Calculated properties

Formula & System & Theory & Remark & Result \\
\hline
HCOOH* → COOH* + H* on EtCp-precovered Ir(111) (1.2 EtCp/nm²) & supercell area of 1.61 nm² & harmonic transition-state theory on rev-vdW-DF2 & this method missed its lab check on clean surfaces' barriers & log10 k$_{fwd}$ (s⁻¹) at 200 °C 6.0; log10 k$_{fwd}$ (s⁻¹) at 300 °C 7.0; log10 k$_{fwd}$ (s⁻¹) at 400 °C 7.7; log10 k$_{b}$ (s⁻¹ per site, unit coverages) at 300 °C 0.6 \\
fcc Ni & Nb–vacancy pair moving on the Ni sublattice, path: the lowest for long-range travel & RPBE & - & activation barrier for hopping 1.01 eV \\
amorphous HfO2 with 6.7 F per nm² & O atom (bonded to H and O, and to Hf of the surface; donating an H bond to F; one of 2 alike) of intact adsorbed H2O2, coverage 0.84 per nm² & HSE06 ΔSCF on r²SCAN+rVV10 geometries & not checked against measurements; one small patch, and a learned potential made the glass; the surface is metastable, as it has a lower form; a bond of the surface opens; less sure, as electrons probably drifted into a level that the hole pulls down & BE(O 1s) − BE(O 1s of O bonded to H and O in gaseous H$_{2}$O$_{2}$) 0.03 eV \\
gaseous Sc(NCO)3 & name: tris(isocyanato)scandium & binary-encounter-Bethe (BEB) theory on G0W0 levels//ωB97X-D3(BJ) & not checked against measurements & maximum total electron ionization cross section σ$_{max}$ 17.1 Å²; electron energy at the ionization cross section maximum 90 eV \\